{"formula": "triclinic Ga4Ba3O9", "sg": "P-1, no. 2", "xc": "HSE06", "minimum vertical separation between the two lowest conduction bands near the CBM (HSE06, up to 5 eV) [eV]": 1.64}
{"formula": "CuPt-ordered GaAs0.5P0.5", "xc": "HSE06", "minimum vertical separation between the two lowest conduction bands near the CBM (HSE06, up to 5 eV) [eV]": 0.05}
{"formula": "monoclinic ordered MgGeAs0.5P1.5", "sg": "C2, no. 5", "xc": "HSE06", "minimum vertical separation between the two lowest conduction bands near the CBM (HSE06, up to 5 eV) [eV]": 0.15}
{"formula": "alpha-quartz-type GaAsO4", "sg": "P3121", "xc": "HSE06", "minimum vertical separation between the two lowest conduction bands near the CBM (HSE06, up to 5 eV) [eV]": 1.36}
{"formula": "Mg2Si2AsP3", "sg": "C2", "xc": "HSE06", "minimum vertical separation between the two lowest conduction bands near the CBM (HSE06, up to 5 eV) [eV]": 1.12}
{"formula": "monoclinic Sn2Ba3S7", "sg": "P2_1/c, no. 14", "xc": "HSE06", "minimum vertical separation between the two lowest conduction bands near the CBM (HSE06, up to 5 eV) [eV]": 0.00}
{"formula": "monoclinic CaBaGeS4", "sg": "P2_1/m, no. 11", "xc": "HSE06", "minimum vertical separation between the two lowest conduction bands near the CBM (HSE06, up to 5 eV) [eV]": 0.10}
{"formula": "monoclinic ordered BeSiAs0.5P1.5", "sg": "C2, no. 5", "xc": "HSE06", "minimum vertical separation between the two lowest conduction bands near the CBM (HSE06, up to 5 eV) [eV]": 0.22}
{"formula": "altaite (PbTe)", "xc": "HSE06", "minimum vertical separation between the two lowest conduction bands near the CBM (HSE06, up to 5 eV) [eV]": 1.33}
{"formula": "Ga3AlN4", "sg": "Pm", "xc": "HSE06", "minimum vertical separation between the two lowest conduction bands near the CBM (HSE06, up to 5 eV) [eV]": 2.34}
{"formula": "orthorhombic GaPO4", "sg": "C222_1, no. 20", "xc": "HSE06", "minimum vertical separation between the two lowest conduction bands near the CBM (HSE06, up to 5 eV) [eV]": 2.50}